Calculated properties

Pb3CdS2Se2 (R-3m) was studied in DFT (r2SCAN), where its formation energy equals -0.67 eV per atom. Within r2SCAN+D3(BJ)+SOC, La3Ga6Si5Ge (R3) (remark: doubtful: it includes the strain energy of another functional's geometry) is found to have a formation energy of -0.43 eV per atom. Within DFT (LDA), Sr4MgZnSb4 (Cm) (remark: doubtful: it includes the strain energy of another functional's geometry) is found to have a formation energy of -0.90 eV per atom. A sheet of BiSbSe2Te (R3m) (1 ML) was studied in DFT (LDA) (remark: doubtful: it includes the strain energy of another functional's geometry), where its formation energy equals -0.16 eV per atom. Within rVV10, V2Sn3Se10 (C2/m) is found to have a formation energy of -0.38 eV per atom. A sheet of TaNi2Te3 (P21/m) (1 ML) was studied in r2SCAN+D3(BJ), where its formation energy equals -0.28 eV per atom. Within DFT (r2SCAN), ScPdP (P-62m) is found to have a formation energy of -1.33 eV per atom. TiPt2Zn2 (C2/m) was studied in DFT (LDA) (remark: doubtful: it includes the strain energy of another functional's geometry), where its formation energy equals -0.62 eV per atom. Within r2SCAN-L, V5Al2 (C2/m) (remark: doubtful: it includes the strain energy of another functional's geometry) is found to have a formation energy of -0.18 eV per atom. Within LAK, ZrTi2PdSi4 (Pm) (remark: doubtful: it includes the strain energy of another functional's geometry) is found to have a formation energy of -0.50 eV per atom. Within mBEEF, silver antimony telluride (Fd-3m) (remark: doubtful: it includes the strain energy of another functional's geometry) is found to have a formation energy of -0.10 eV per atom. In the lab, AgSbTe2 (Fm-3m) shows a formation enthalpy of -44.5 kJ/mol (298 K, EMF). Mo2CSi (P-6m2) was studied in MS-B86bl (remark: doubtful: it includes the strain energy of another functional's geometry), where its formation energy equals -0.05 eV per atom. Within hybrid DFT (HSE06), Li2BaGeO4 (I-42m) is found to have a formation energy of -2.25 eV per atom. V6Cr4MoIn (Immm) was studied in SevenNet-l3i5 (machine-learned potential), where its formation energy equals -0.01 eV per atom. Ta2NbV3Ge4 (Amm2) was studied in DFT (PBEsol), where its formation energy equals -0.33 eV per atom. BaSrZrS2Te2 (Cmcm) was studied in DFT (PBEsol), where its formation energy equals -1.71 eV per atom. LiAgHgSnS3Te (P1) was studied in PET-OMAD-S+D3(BJ) (machine-learned potential), where its formation energy equals -0.47 eV per atom. Within DFT (PBEsol), Sc3In2Se6 (C2/m) is found to have a formation energy of -1.27 eV per atom. MnPd5 (C2/m) was studied in hybrid DFT (HSE06) (remark: not the ground state), where its formation energy equals -0.38 eV per atom. Within r2SCAN+D3(BJ), Y4Ag3Zn (P4/mmm) (remark: doubtful: it includes the strain energy of another functional's geometry) is found to have a formation energy of -0.35 eV per atom. Within r2SCAN+D3(BJ), a sheet of Hf3TiSe8 (R-3m) (1 ML) is found to have a formation energy of -1.40 eV per atom. Within PET-OMAD-S (machine-learned potential), MgLaPd4In2 (R-3m) is found to have a formation energy of -0.69 eV per atom. TiCoGe2 (P4/nmm) was studied in DFT (PBEsol), where its formation energy equals -0.51 eV per atom. Within rVV10, a sheet of Sb6S4Te5 (C2/m) (1 layer) is found to have a formation energy of -0.10 eV per atom.